Calculated properties

With WC, we obtain for zincblende gallium(III) arsenide (space group F-43m) ((111)-plane biaxial strain: -1.5%) an effective mass of electrons of 0.03 mₑ. Experiment gives unstrained GaAs (F-43m) an electron mass of 0.0665 m_e (Gamma valley).